Computed values

| Formula | System | Functional | Remark | Oxygen-17 quadrupolar coupling C_Q [MHz] |
|---|---|---|---|---|
| low-density a-InGaZnO4 (ρ = 5.24 g/cm³) | O atom (bonded to 1 In, 1 Ga and 1 Zn; to 2 In, 1 Ga and 1 Zn without the defect; 2.82 Å from the defect) at an O vacancy holding two H (charge 0; as two H on metals; the missing O was bonded to 2 In and 1 Ga; nearest metals Ga at 1.8 Å, In at 2.3 Å, In at 2.4 Å, Ga at 3.2 Å and Ga at 3.4 Å) | HSE06 on r2SCAN geometries | such values missed their lab check; a learned potential made the glass | -3.27 |